Computed values

Formula  Symmetry  System  Method  Result
trigonal Ga2ZnNi  No. 164  -  DFT-PBEsol  frequency of the lowest Γ-point optical mode (negative values denote imaginary frequencies) 123.4 cm-1
Ga3AlN4  P-43m  +2% biaxial strain in the (001) plane, other dimensions held  DFT-PBEsol  frequency of the lowest Γ-point optical mode (negative values denote imaginary frequencies) 186.4 cm-1; ε_∞ (isotropic average) 5.717; n_∞ (orientational average) 2.391
Ga5P2As2Sb  I-4m2  -  MACE-MPA-0 (machine-learned potential)  frequency of the lowest Γ-point optical mode (negative values denote imaginary frequencies) 55.31 cm-1
orthorhombic Zn2MgO3  No. 44  -  DFT (LDA)  frequency of the lowest Γ-point optical mode (negative values denote imaginary frequencies) 120.7 cm-1; ε_∞ (isotropic average) 4.041; n_∞ (orientational average) 2.010
orthorhombic Nb2HfSi6  No. 21  -  PET-OMAD-S (machine-learned potential)  frequency of the lowest Γ-point optical mode (negative values denote imaginary frequencies) 114.3 cm-1
monoclinic HfGeSi2O8  No. 12  -  DFT-PBEsol  frequency of the lowest Γ-point optical mode (negative values denote imaginary frequencies) 80.74 cm-1; ε_∞ (isotropic average) 4.171; n_∞ (orientational average) 2.042
Zn2CdO3  Cmc21  +3% biaxial strain in the (001) plane, other dimensions held  DFT-PBE  frequency of the lowest Γ-point optical mode (negative values denote imaginary frequencies) 77.89 cm-1
L10 NiCo  -  at p = 5 GPa  DFT-PBEsol  frequency of the lowest Γ-point optical mode (negative values denote imaginary frequencies) 212.3 cm-1